Computed values

compound, symmetry, theory, minimum optical phonon frequency ω_min at the Γ point (imaginary modes negative) [cm⁻¹]
Hf6In2N, P-3m1, PET-OMAD-S (machine-learned potential), 72.49
Co₄Ni, "C2/m, no. 12", MACE-MPA-0 (machine-learned potential), 147.1
Ge₄SSe₂Te, "Pm, no. 6", rVV10, 22.39
ZrTiPd, "I4mm, no. 107", MACE-MPA-0 (machine-learned potential), 125.2
NaLiTe, "P4/nmm, no. 129", PET-OMAD-S (machine-learned potential), 68.56
MnGa₁₂, "Im3̄, no. 204", MACE-MPA-0 (machine-learned potential), 67.92
CsIF₆ (cesium hexafluoroiodate(V)), "R3̄, no. 148", PBEsol, 31.96
RhZnSn, "F4̄3m, no. 216", PBEsol, 152.2
TaTcIrAl, "F4̄3m, no. 216", PET-OMat-S (machine-learned potential), 153.2
Sr₃InAlSi₂, "Imm2, no. 44", PET-MAD-S 1.6 (machine-learned potential), 72.71
FeCoTe₄, "P2/m, no. 10", rVV10, 65.25
BaCrS₃, "P6₃/mmc, no. 194", SevenNet-l3i5 (machine-learned potential), -35.70
CsCrTe₂, "R3̄m, no. 166", PBEsol, 53.69
Ag₅Cu₂, "R3̄m, no. 166", PBEsol, 36.00
AuAgCu₂, "Pmmm, no. 47", EAM (force field), 74.71
Ag₃Cu₂Al₃, "R3m, no. 160", PET-MAD-S 1.6 (machine-learned potential), 39.72
Hf₂RuSi₂, "P4/mbm, no. 127", MACE-MPA-0 (machine-learned potential), 48.30
Zr₂Zn₃, "Cmcm, no. 63", MACE-MPA-0 (machine-learned potential), 55.30
Cs2NiCl5, I4mm, PBEsol, 40.25
Hf₄CN₃, "P4/mmm, no. 123", PBEsol, 109.0
YZr5Zn6, Immm, PBEsol, 44.38
ScZrS, "P4/nmm, no. 129", MACE-MPA-0 (machine-learned potential), 90.01
Hf5NbFe4, P4/mmm, PBEsol, 44.52
Ti₅NbAl₆, "Immm, no. 71", PET-OMat-S (machine-learned potential), 87.54